Ag2Rb2SeTe [P-6m2, #187], (10-10) plane strained biaxially by -3%, remaining dimensions unchanged; vdW-DF3-opt2 (remark: without LO-TO splitting); highest-frequency Γ mode without LO–TO splitting 182 cm⁻¹
CdLi2SSe2SiTe [Cm, #8], (001)-plane biaxial strain: +1.6%; GGA-PBEsol; total (electronic + ionic) dielectric constant 9
GaIn5P4Sb2 [C222, #21], +1% uniaxial strain parallel to [010]; HSE (remark: without LO-TO splitting); highest-frequency Γ mode without LO–TO splitting 331 cm⁻¹
FH [Cmc2_1, #36], at 1 GPa; PET-OMAD-S+D3(BJ) (machine-learned potential) (remark: doubtful: it relaxed to a cell whose proportions differ from the given one's by over 8%); volume 8 Å3/atom